Pd6SnTe2 (Cm), Ga_{Sn} defect, on 1 of 4 sublattice sites; r2SCAN+SOC (remark: doubtful: it includes the strain energy of another functional's geometry); substitution energy E_sub -0.02 eV
ScHfSb (P4/nmm), W substituting for Sc, 1 in 8; r²SCAN; substitution energy E_sub 3.32 eV
MoIr2 (Pnma), Ag_{Ir} defect (site 2 of 2), on 1 of 16 sublattice sites; vdW-DF2 (remark: doubtful: it includes the strain energy of another functional's geometry); substitution energy E_sub 2.08 eV
LaAgSeTe (P21/c), I substituting for Te, 1 in 8; mBEEF (remark: doubtful: it includes the strain energy of another functional's geometry); substitution energy E_sub 0.82 eV
Ga4NP2As (Cm), S_{P} defect (site 2 of 4), on 1 of 12 sublattice sites; LDA (remark: doubtful: it includes the strain energy of another functional's geometry); substitution energy E_sub 0.07 eV
TiCoCuAl (F-43m), Zn_{Cu} defect, on 1 of 8 sublattice sites; r²SCAN; substitution energy E_sub 0.10 eV
La2Ir3RhSi4 (C222), Al substituting for Si (next to 4 Ir and 1 Si), 1 in 12; r2SCAN+D3(BJ); substitution energy E_sub 0.38 eV
TaNiSi (R-3m), Zn_{Si} defect, on 1 of 8 sublattice sites; PBEsol; substitution energy E_sub 1.17 eV
GaAl5 (P-6m2), Sn substituting for Ga, 1 in 4; MS-B86bl (remark: doubtful: it includes the strain energy of another functional's geometry); substitution energy E_sub 0.56 eV
V2Pd3 (I4/mmm), Co_{Pd} defect (next to 4 Pd and 8 V), on 1 of 15 sublattice sites; r²SCAN; substitution energy E_sub 0.46 eV
Ni2Ge (P63/mmc), Co substituting for Ni (14-fold site), 1 in 24; r2SCAN+rVV10; substitution energy E_sub 0.50 eV
TaIrSi (Pnma), Sc_{Ta} defect, on 1 of 8 sublattice sites; LDA (remark: doubtful: it includes the strain energy of another functional's geometry); substitution energy E_sub -0.97 eV